Calculated properties

At the r2SCAN level, SrCuAs [P-6m2] shows a bulk modulus of 64 GPa.